Calculated properties

## Pt3NiGe2Si2 [#6], biaxially strained by -3% in the (001) plane
PBEsol results
unit-cell edge length a: 5.408 Å
unit cell dimension b: 3.448 Å
lattice parameter c: 6.151 Å
theoretical density: 12.24 g/cm^3
average nearest-neighbor distance ⟨d_NN⟩: 2.404 Å
minimum first-shell coordination distance d_min of Pt: 2.397 Å

## Hf2ZrTiO8 [Pmm2], +1% biaxial strain in the (001) plane
PBE results
unit-cell edge length a: 4.011 Å
unit cell dimension b: 6.431 Å
lattice parameter c: 9.370 Å
theoretical density: 4.288 g/cm^3
average nearest-neighbor distance ⟨d_NN⟩: 1.946 Å
minimum first-shell coordination distance d_min of Zr: 1.967 Å

## WSnS4 [P3m1]
r²SCAN+rVV10 results
unit-cell edge length a: 3.465 Å
lattice parameter c: 11.91 Å
theoretical density: 5.773 g/cm^3
average nearest-neighbor distance ⟨d_NN⟩: 2.487 Å

## ZrTiH4 [C2/m], -1% biaxial strain in the (001) plane
PBE results
unit-cell edge length a: 5.456 Å
unit cell dimension b: 3.345 Å
lattice parameter c: 5.580 Å
theoretical density: 4.826 g/cm^3
average nearest-neighbor distance ⟨d_NN⟩: 1.952 Å
minimum first-shell coordination distance d_min of Zr: 2.032 Å

## Pb2SSe [#166]
PBE results
unit-cell edge length a: 4.316 Å
lattice parameter c: 21.14 Å
theoretical density: 7.674 g/cm^3
average nearest-neighbor distance ⟨d_NN⟩: 3.033 Å

## DyVPt2 [Pnma]
PBE results
unit-cell edge length a: 7.426 Å
unit cell dimension b: 7.026 Å
lattice parameter c: 5.685 Å

## Mn2AlSb3 [P-6m2], at 9 GPa
PBEsol results
unit-cell edge length a: 4.132 Å
lattice parameter c: 7.136 Å
theoretical density: 7.902 g/cm^3
average nearest-neighbor distance ⟨d_NN⟩: 2.455 Å
mean first-shell distance at the Sb site: 2.811 Å

## Pt4GeSi [#12]
PBEsol results
unit-cell edge length a: 7.262 Å
unit cell dimension b: 3.936 Å
lattice parameter c: 7.262 Å
theoretical density: 15.44 g/cm^3
average nearest-neighbor distance ⟨d_NN⟩: 2.453 Å
lattice angle β of the conventional cell: 114.0 deg